{"compound": "GaSSi", "space_group": "R-3m, No. 166", "method": "a calculation of effective masses (r2SCAN on HSE06's structure, without spin-orbit coupling)", "mean mass of the heavier carrier in r2SCAN [mₑ]": 0.48}